- AgYSSe (P2₁, No. 4): AM05 cell volume per atom 22.4 Å³/atom